Compound; Symmetry; Case; Functional; Poisson's ratio (Hill average); Longitudinal speed of sound in a polycrystal [km/s]; Transverse speed of sound in a polycrystal [km/s]; Elastic Debye temperature [K]
cubic Si3As4; P-43m, cubic; lattice parameters set to Ge3As4 values; r2SCAN+SOC; 0.178; 5.029; 3.147; 361.3